r2SCAN+rVV10 gives 4H hexagonal CdSnO3 (stress-free) (remark: not checked against measurements; the 4H hexagonal cell's phonons weren't tested) an energy relative to the perovskite phase of 400.6 meV per formula unit.
r2SCAN+rVV10 gives LaInO3 (4H) (stress σ = 0) (remark: not checked against measurements; the 4H hexagonal cell is probably only metastable; the 4H hexagonal cell's phonons weren't tested) an energy relative to the perovskite phase of 601.7 meV per formula unit.